DFT results

| compound | system | method | remark | mean phonon-defect scattering rate (2 THz) [ns⁻¹] | mean phonon-defect scattering rate (3 THz) [ns⁻¹] | mean phonon-defect scattering rate (4 THz) [ns⁻¹] | mean phonon-defect scattering rate (6 THz) [ns⁻¹] | mean phonon-defect scattering rate (8 THz) [ns⁻¹] | mean phonon-defect scattering rate (12 THz) [ns⁻¹] |
|---|---|---|---|---|---|---|---|---|---|
| zinc blende SiC | bismuth dopant on a silicon site, q = +1, defect density 1×10²⁰ cm⁻³, without phonon-carrier scattering | HSE06 (partly with r2SCAN force constants) + T-matrix and Boltzmann transport | the same calculation in r2SCAN missed its lab check on dopants that give free carriers; the defect's scattering is probably a little low; from a small supercell, whose images affect the defect strongly | 5.8 | 170 | 620 | 79 | 66 | 69 |